Simulation summary

Calculations on an O atom (bonded to 2 In, 1 Ga and 1 Zn; 2.90 Å from the defect) at an O vacancy (charge 0; the missing O was bonded to 2 In and 1 Ga; nearest metals Ga at 1.7 Å, In at 1.9 Å, In at 2.7 Å, In at 3.5 Å and In at 3.6 Å) in amorphous form of InGaZnO4 with r2SCAN (remark: such values missed their lab check; a learned potential made the glass) yield a ¹⁷O NMR quadrupolar coupling parameter C_Q of 2.97 MHz and an EFG asymmetry parameter η of 0.23.
With r2SCAN with semicore states, we obtain for an O atom (bonded to 1 In, 1 Ga and 1 Zn at 1.86 to 2.14 Å) in amorphous phase of In-Ga-Zn-O with 2:1:1 cation stoichiometry (defect-free, melt-quenched sample 2) (remark: such values missed their lab check; a learned potential made the glass) a ¹⁷O NMR quadrupolar coupling parameter C_Q of 4.12 MHz.
With HSE06 on r2SCAN geometries, we obtain for an O atom (bonded to 1 In, 2 Ga and 1 Zn at 1.84 to 2.24 Å) in amorphous phase of In-Ga-Zn-O with 2:2:1 cation stoichiometry (defect-free, melt-quenched sample 8) (remark: such values missed their lab check; a learned potential made the glass) a ¹⁷O NMR quadrupolar coupling parameter C_Q of -3.26 MHz.
With r2SCAN, we obtain for an O atom (bonded to 4 Ga at 1.93 to 2.33 Å) in amorphous phase of In-Ga-Zn-O with 1:2:1 cation stoichiometry (defect-free, melt-quenched sample 1) (remark: such values missed their lab check; a learned potential made the glass) a ¹⁷O NMR quadrupolar coupling parameter C_Q of 3.13 MHz and an EFG asymmetry parameter η of 0.65.